First-principles data

Task: estimate the PBEsol result for Si diffusion in bulk W (remark: the same calculation in r2SCAN missed its lab check).
Answer: E(substitutional Si) − E(most stable Si state there) 0.00 eV and excess energy of the Si_W–V_W defect complex over the most favorable Si state there 3.13 eV